* Si, complex formed by the H interstitial and B at a substitutional site, charge 0, C3v symmetry, local vibrational mode: the 3rd highest of 3: DFT-r2SCAN angular deviation from ⟨111⟩ of the motion of the boron atom in the defect 1 degrees
* gaseous CoCp(PH3), name: (cyclopentadienyl)(phosphine)cobalt: ωB97M-V without VV10//ωB97X-D3(BJ) μ 2.90 D
* amorphous indium-zinc oxide (5:1 In:Zn), O atom (neighbours Zn at 2.00 Å (which has 4 O), In at 2.06 Å (4 O), In at 2.18 Å (6 O), In at 2.33 Å (6 O); 3.22 Å from the defect) at an O vacancy (charge 0; the missing O was bonded to 3 In and 1 Zn; nearest metals In at 1.8 Å, Zn at 2.4 Å, In at 2.6 Å, In at 2.7 Å and In at 3.0 Å): HSE06 on r2SCAN geometries (remark: such values missed their lab check; a learned potential made the glass; it may ionize in a larger cell) ¹⁷O quadrupole coupling constant (C_Q) -3.22 MHz, EFG asymmetry parameter η 0.70
* gaseous Zr(MeCp)2Me(OMe)⁻, doublet, anion of: methoxo(methyl)bis(methylcyclopentadienyl)zirconium: ωB97X-D3(BJ) (remark: the ion is at best metastable) Zr Hirshfeld charge 0.44 e, least positive Hirshfeld charge on one methylcyclopentadienyl ligand -0.37 e, most positive Hirshfeld charge on one methylcyclopentadienyl ligand -0.36 e, Hirshfeld fragment charge of the CH3 ligand -0.35 e, Hirshfeld partial charge on the methoxido ligand -0.37 e, Hirshfeld ρs(Zr) 0.56
* splitting of a free ZrOF2 molecule into neutral ZrOF and F fragments: B2GP-PLYP-D3(BJ)//ωB97X-D3(BJ) (remark: not checked against measurements) dissociation energy at 0 K 6.46 eV
* amorphous In-Ga-Zn oxide (In:Ga:Zn = 1:2:1), O atom (bonded to 1 Ga and 2 Zn; 2.51 Å from the defect) at an O vacancy holding one H (charge +1; as H on metal; the missing O was bonded to 1 In, 2 Ga and 1 Zn; nearest metals Ga at 1.8 Å, Ga at 2.1 Å, In at 2.2 Å, Zn at 2.4 Å and Zn at 3.6 Å): HSE06 on r2SCAN geometries (remark: such values missed their lab check; a learned potential made the glass) ¹⁷O quadrupole coupling constant (C_Q) 4.37 MHz
* unsupported (100) nanosheet comprising 8 cationic layers of t-HfO2 (P42/nmc), indices based on a 3.6 × 3.6 × 5.2 Å unit cell, F substituted for 2 O per 37 Å² on each face, 2 F per O removed: r2SCAN+rVV10 (remark: not checked against measurements; it may have no barrier to the lower form; only metastable) surface stress f along the 5.16 Å cell axis (f > 0 for tension) -0.54 N/m, in-plane surface stress normal to the 5.16 Å lattice vector (positive = tensile) 0.45 N/m, unsigned shear surface stress along the cell's 5.16 Å side 0.01 N/m
* N-decorated Σ13 [001](320) symmetrical tilt boundary in fcc copper, interstitial segregant, 1.45 atoms/nm² of boundary: r2SCAN + Landauer transport (remark: this method missed its lab check on pure metals' clean boundaries; may not be converged) solute-induced increase in specific grain boundary resistance 0.234 fΩ m², RA product 0.352 fΩ m², average probability of electron reflection 29.1 %, Landauer conductance divided by cross-sectional area 0.8264 ×10¹⁵ S/m²
* β-Si3N4(0001) with 6.0 NH2 and 6.0 NH per nm², surface N atom (bonded to 2 H and Si, and to Sn of the adsorbate; donating 2 H bonds to N; 0.1 Å below the adsorbate-free surface's top heavy atom) beside intact adsorbed SnCl4, coverage 0.67 per nm²: r2SCAN+rVV10 minimum N–H bond length 1.03 Å, N-H bond length (max) 1.05 Å, bonded N–Si distance 1.81 Å, bond length between surface N and adsorbate Sn 2.15 Å, minimum d(H···A) for hydrogen bonds donated to N 1.81 Å
* B2 AlRu (space group Pm-3m): r2SCAN+SOC + Boltzmann transport (remark: the same calculation in r2SCAN missed its lab check) electron mean free path λ at 295 K, from the ρλ product and the phonon-limited resistivity 8.23 nm, current-weighted electron MFP at 295 K 8.92 nm
* amorphous Al2O3 film surface with an areal OH density of 7.2/nm², inhibitor layer of methanethiol (bound by MeSH + OH* → CH3S* + H2O), A = 1.11 nm² per cell: r2SCAN+rVV10 (remark: this method missed its lab check on layers' densities and losses; one patch of a glass that a learned potential made; the full layer is unfavourable at 200 °C and 100 Pa; the slab has a lower form) incremental reaction energy per molecule from 3.6 to 4.5 molecules per nm² 0.35 eV, incremental reaction energy per molecule from 4.5 to 5.4 molecules per nm² 0.74 eV
* sinoite (N2OSi2), O-on-N antisite defect, lowest-energy configuration for each charge state: DFT-HSE06 (remark: not checked against measurements) thermodynamic transition level ε(+1/-1) relative to the valence band maximum at a hydrostatic volumetric strain of -1.5% 4.571 eV, thermodynamic transition level ε(+1/-1) relative to the valence band maximum at a hydrostatic volumetric strain of +1.5% 4.489 eV, defect level E(+1/-1) − Ev, (001) biaxial strain of -2% 4.752 eV, defect level E(+1/-1) − Ev, (001) biaxial strain of +2% 4.344 eV, Fermi level above EV at which the stable charge state changes between +1 and -1, at -1% strain under uniaxial stress along [100] 4.563 eV, Fermi level above EV at which the stable charge state changes between +1 and -1, at +1% strain under uniaxial stress along [100] 4.488 eV
* amorphous SiBCN with 8 at.% H (Si28B24N54C8H10 model), reaction B-C + NH3 → B-NH2 + H-C of one molecule with one B-C bond, at one 1.64 Å bond picked for a low transition state and for a low product, with the attacked B bonded to 1 N and 2 C, and the leaving C to 2 B and 2 Si at angles of 91°, 117° and 121° to the bond: transition-state theory on r2SCAN+rVV10 (remark: not checked against measurements; the glass is a bond-switching model; this glass's gap and easiest reactions may be those of defects; no tunnelling or back reaction) base-10 logarithm of the unimolecular rate constant in s⁻¹ for reaction of the pre-reactive complex at 400 °C 5.7, log10 of the number of reactions per bond per second at 400 °C when equilibrated with the gas at 1 bar 5.5, base-10 logarithm of the unimolecular rate constant in s⁻¹ for reaction of the pre-reactive complex at 900 °C 8.9, log10 of the number of reactions per bond per second at 900 °C when equilibrated with the gas at 1 bar 5.2
* rhombohedral FOY, Ta substituting for Y: DD-RSH-CAM most positive stable charge state 2 e
* an isolated pair of neutral Fe and Pt atoms, lowest electronic state found, classical scattering by the repulsive part of the potential, by centre-of-mass energy: scalar-relativistic r2SCAN (remark: not checked against measurements) momentum-transfer cross section at 100 eV 4.14 Å², momentum-transfer cross section at 300 eV 2.71 Å², momentum-transfer cross section at 1000 eV 1.58 Å², momentum-transfer cross section at 3000 eV 0.884 Å²
* Σ25 (534)[11-2] symmetric tilt grain boundary in CsCl-type NiAl: RPBE (remark: not checked against measurements) GBE (grain boundary energy) 0.972 J/m2
* AlMo3 (space group Pm-3n), Al lattice sites left vacant at random, 12% of Al sites, equivalent to 3.1 per 100 total lattice sites: DFT-PBEsol root mean square deviation (RMSD) of atomic positions from the lattice sites 0.04 Å, largest principal strain against the perfect crystal at equal volume (in any cell, uncertain by up to 2 points) 0.1 %
* oxygen vacancy, amorphous InGaZnO4, 270 K/ps cooling, N = 168 atoms, sample 2: r2SCAN + transition-state theory (remark: a learned potential made the glass; not checked against measurements; corrected for the glass's own relaxation) activation energy Ea for diffusion of the defect with charge +2 between 100 and 400 °C 1.36 eV, log10 D0 (cm²/s), q = +2, 100–400 °C -0.5
* surface reaction CH3OH_ads → CH3O_ads + H_ads on Mo(110) with 7.1 × 10¹⁴ cm⁻² of preadsorbed F, in-plane cell area 1.12 nm²: r2SCAN+rVV10//rev-vdW-DF2 (remark: not checked against measurements) ΔE_rxn (species adsorbed separately) -1.23 eV
* m-O2Zr, complex formed by interstitial O and Si substituting for Zr, charge state -2, at the O site coordinated by 3 Zr at 2.05–2.16 Å: DFT-r2SCAN O QTAIM charge (single atom, 4.1 Å from the defect centre, lower-valued of 2 site types there) -1.48 e, Bader charge on a single O atom at 4.1 Å from the defect centre, the higher of 2 distinct values there -1.28 e, QTAIM charge of a single O atom 4.4 Å away from the defect centre -1.50 e, QTAIM charge of a single Zr atom 4.7 Å away from the defect centre 2.65 e, QTAIM charge of a single Zr atom 4.9 Å away from the defect centre 2.65 e, QTAIM charge of a single O atom 5.1 Å away from the defect centre -1.53 e
* aq. H2O2 oxidation of In(OH)2(H2O)-SbH2 (In-Sb bond, InSb cluster model), extra explicit H2O: 3, etchant: 1 mol/L, reaction type: multistep oxidation: ωB97M-V/C-PCM//B3LYP-D4 (remark: this method missed its lab check; probably too high, as this functional overestimates saddles with a long O-O bond; includes the metal's uptake of water; the metal may hold too few waters) G_rel of TS2 (Sb–O formation, In–Sb and O–O scission, H-transfer, 25 °C, zero at isolated reactants) 99.4 kJ mol⁻¹
* TiO2 (anatase), (001) film clamped to the lattice of CaRuO3, space group I41/amd, the ideal anatase cell's axes a ≤ b: DFT-PBEsol (remark: the same calculation in PBEsol on the r2SCAN+rVV10 structure missed its lab check) high-frequency dielectric constant along a 6.88, optical dielectric constant along the b axis 6.88, high-frequency dielectric constant along c 6.35
* AlN(0001) with NH3 adsorbed on a quarter of the first-layer Al atoms and NH2 on all the others, Cl atom (in Cl5Si2; bonded to Si; one of 5 alike) of reacted Si2Cl6 (split into Cl5H2NSi2 (with NH2 from the slab, with no bond to the surface) and Cl (on Al)), areal coverage of 1.00 per square nanometer: HSE06 ΔSCF on r2SCAN+rVV10 geometries (remark: not checked against measurements; the slab has an unscreened polarization field; other products may be lower) chemical shift ΔEb of the chlorine 2p3/2 binding energy relative to chlorine bonded to silicon in Si2Cl6 vapour -1.84 eV
* bare Ir(111), C atom (bonded to 2 H and 2 C; one of 2 alike) of intact adsorbed (1,3-cyclohexadiene)(methylcyclopentadienyl)iridium, coverage 0.98 per nm²: r2SCAN ΔSCF on r2SCAN+rVV10 geometries (remark: its lab check passed, but had no case like this; partly dissociated, with a bond stretched by over 18%; the hole is probably overscreened in this small cell; a charge-transfer final state, so the main line may lie higher) binding energy of the C 1s photoemission line (zero at the Fermi level, calibrated using one measured line) 285.42 eV